Calculated properties

formula & symmetry & system & method & remark & electron affinity (EA) [eV] \\
\hline
AgCoF$_4$ & Cmmm, No. 65 & (010) surface plane, 7.2 Å thick film & PBEsol+U & not the ground state & 6.4 \\
ordered Hf$_{0.5}$Zr$_{0.5}$O$_2$ & Pc, No. 7 & (010) surface plane, 15.1 Å thick film & r2SCAN meta-GGA & - & 3.4 \\
KO3Br & R3m & (11-20) surface, 11.9 Å film & DFT-LDA & - & 3.4 \\
ordered Hf$_{0.5}$Zr$_{0.5}$SeTe & Pm, No. 6 & 2D slab, 4L & MVS & - & 5.1 \\
Pb4S3Se & P21/m & (100) surface, 7.9 Å film & r2SCAN meta-GGA & - & 3.2 \\
Hf$_2$S$_4$Se$_2$Zr & C2, No. 5 & 2D slab, 3L & HSEsol & - & 5.1 \\
double perovskite Ba$_2$CdO$_6$Te & - & (110) surface plane, 5.9 Å thick film & GGA-PBEsol & - & 4.7 \\
ordered Ga$_{0.8}$Al$_{0.2}$P$_{0.6}$As$_{0.4}$ & R3m, No. 160 & (11$\bar{2}$0) surface plane, 3.9 Å thick film & TM & - & 3.7 \\